Calculated properties

Ba(110) on La2O3(0001) (A-type sesquioxide structure); r2SCAN+rVV10 with HSE06 band edges; electron barrier 0.66 eV
LaZn5 on AlSb(001); r2SCAN with HSE06 band edges (remark: this method failed its lab check); electron barrier 0.56 eV; hole barrier 1.02 eV
I-42d MgSiAs2(001)/Fd-3m Si(100) interface, coincidence cell 3; r2SCAN+rVV10; work of separation 1.91 J/m²; shortest distance across 2.39 Å; interface dipole 0.11 eV
film of YSb on GaN(0001); r2SCAN with HSE06 band edges (remark: this method failed its lab check); electron barrier 0.52 eV; hole barrier 2.63 eV
Pnna GeAsSe(001) covered by I4/mmm Ca4As2O(001); r2SCAN+rVV10 with HSE06 band edges; valence offset (film less substrate) 1.28 eV; conduction offset (film less substrate) 0.86 eV
Si1−xGex (x = 0.21875)/Si1−xGex (x = 0.6875), coherently strained to (001)-oriented Si0.3125Ge0.6875; HSE06 + SOC; electron barrier from the first layer into the second 0.445 eV; hole barrier from the first layer into the second -0.259 eV; calculated first layer's gap 0.746 eV; calculated second layer's gap 0.931 eV
P6_3/mmc Cr2AlC(10-10)/C2/m Ga2O3(100) interface; r2SCAN+rVV10 (remark: this method failed a lab check: work of separation); work of separation 0.83 J/m²
Ag3Sb on diamond(110); r2SCAN with HSE06 band edges (remark: this method failed its lab check); electron barrier 3.89 eV; hole barrier 1.41 eV
F-43m SiC(110) covered by Cmc2_1 Si2N2O(110); r2SCAN+rVV10 with HSE06 band edges; valence offset (film less substrate) -1.24 eV; conduction offset (film less substrate) 3.19 eV
Cu(111) on RuB2(110) (ruthenium diboride structure); r2SCAN+rVV10; work of separation 3.56 J/m²; work of adhesion (at most twice the metal's surface energy) 3.56 J/m²; contact angle 23 degrees; spacing 1.69 Å
Pnma YF3(010)/Fm-3m GeTe(100) interface; r2SCAN+rVV10; work of separation 0.28 J/m²; shortest distance across 2.96 Å; interface dipole -0.13 eV
AlxGa1−xP (x = 0.9375)/GaAs, coherently strained to (110)-oriented AlP0.875Sb0.125; HSE06 + SOC; electron barrier from the first layer into the second 0.390 eV; hole barrier from the first layer into the second -1.121 eV; calculated first layer's gap 2.158 eV; calculated second layer's gap 1.426 eV